r2SCAN meta-GGA gives hexagonal CoIn8(10-10) surface [P-62m, #189] (20.2 Å film) a N(E) within ~0.2 eV of EF of 0.494 states/eV per atom.
r2SCAN meta-GGA predicts that tetragonal VW2 [I4/mmm, #139] has a N(E) within ~0.2 eV of EF of 0.444 states/eV per atom and a mean carrier speed at the Fermi energy of 6.852 10⁵ m/s.
BEEF-vdW gives a two-dimensional crystal of trigonal SnGeTe3 [P-31m, #162] (2 layers) a N(E) within ~0.2 eV of EF of 0.458 states/eV per atom.
r2SCAN+rVV10 predicts that trigonal V2Mo3Cr4(10-10) surface [P-3m1, #164] (14.5 Å film) has a N(E) within ~0.2 eV of EF of 0.636 states/eV per atom.
HSE06 hybrid DFT gives the (001) surface of HfPd8Al2 [Immm] (12.2 Å film) a N(E) within ~0.2 eV of EF of 0.242 states/eV per atom.
HSEsol predicts that a (100) film of Zr2Ge (about 8 Å thick, with Sn for the outermost Ge) has a N(E) within ~0.2 eV of EF of 0.868 states/eV per atom.
HSE06 hybrid DFT predicts that a (100) film of SrAu5Zn (about 11 Å thick, with Ag for the outermost Au) has a N(E) within ~0.2 eV of EF of 0.324 states/eV per atom.
WC predicts that rhombohedral Sc4Ru2PdGa(11-20) surface [R-3m, #166] (4.5 Å film) has a N(E) within ~0.2 eV of EF of 0.809 states/eV per atom.
r2SCAN meta-GGA gives monoclinic RuCuO4(001) surface [P2_1/c, #14] (10.3 Å film) a N(E) within ~0.2 eV of EF of 0.575 states/eV per atom.
DFT (PBEsol) gives a (10-10) film of La2Ir (about 11 Å thick, with Ce for the outermost La) a N(E) within ~0.2 eV of EF of 2.580 states/eV per atom, a near-EF spin polarization of 60.48 % and a maximum atom-resolved spin moment of 0.819 μB.
r2SCAN meta-GGA gives tetragonal Hf2Pd3Ag(110) surface [P4mm, #99] (9.7 Å film) a N(E) within ~0.2 eV of EF of 0.579 states/eV per atom.
rMS-RPBEl gives hexagonal Pd3Cu [P6_3/mmc, #194] a N(E) within ~0.2 eV of EF of 1.102 states/eV per atom.
HSE06 hybrid DFT gives hexagonal TaCo3(10-10) surface [P6_3/mmc, #194] (8.8 Å film) a N(E) within ~0.2 eV of EF of 0.344 states/eV per atom, a near-EF spin polarization of -26.88 % and a maximum atom-resolved spin moment of 1.903 μB.
r2SCAN meta-GGA predicts that tetragonal Co3PdNi3(100) surface [I4mm, #107] (5.0 Å film) has a N(E) within ~0.2 eV of EF of 0.852 states/eV per atom, a near-EF spin polarization of -69.68 % and a maximum atom-resolved spin moment of 2.118 μB.
DFT (PBEsol) predicts that a (10-10) surface slab of Ca6PdBi2 (about 7 Å thick (on the ordered crystal's own axes), with Mg for the outermost Ca) has a N(E) within ~0.2 eV of EF of 0.570 states/eV per atom.
DFT (PBEsol) predicts that rhombohedral Bi2SbTe(10-10) surface [R-3m, #166] (4.0 Å film) (remark: doubtful) has a N(E) within ~0.2 eV of EF of 0.625 states/eV per atom.
DFT (PBEsol) gives BaIr2GaSn [P4/nmm] a N(E) within ~0.2 eV of EF of 0.430 states/eV per atom, a GH of 37.10 GPa, a polycrystalline Young's modulus (Hill) of 100.3 GPa, a stiffness matrix element C11 of 165.1 GPa, a stiffness matrix element C12 of 74.24 GPa and a stiffness matrix element C13 of 96.06 GPa.
DFT (PBEsol) predicts that tetragonal NbAlC [P4/nmm, #129] has a N(E) within ~0.2 eV of EF of 0.447 states/eV per atom.
HSE06 hybrid DFT gives tetragonal Nb8Ni(100) surface [I4/mmm, #139] (9.6 Å film) a N(E) within ~0.2 eV of EF of 0.773 states/eV per atom.
r2SCAN meta-GGA predicts that tetragonal La2ScAg [P4mm, #99] has a N(E) within ~0.2 eV of EF of 1.373 states/eV per atom and a mean carrier speed at the Fermi energy of 2.808 10⁵ m/s.
DFT-LDA predicts that monoclinic Pd2InSb(100) surface [P2_1/c, #14] (7.9 Å film) (remark: doubtful) has a N(E) within ~0.2 eV of EF of 0.449 states/eV per atom.
r2SCAN-L gives orthorhombic CaMg5Cu2 [Immm, #71] a N(E) within ~0.2 eV of EF of 0.479 states/eV per atom.
HISS gives monoclinic NiAu2(001) surface [C2/m, #12] (6.7 Å film) a N(E) within ~0.2 eV of EF of 0.217 states/eV per atom, a near-EF spin polarization of -3.12 % and a maximum atom-resolved spin moment of 0.987 μB.
HISS predicts that tetragonal Sc4Zr5 [I4/mmm, #139] has a N(E) within ~0.2 eV of EF of 0.935 states/eV per atom.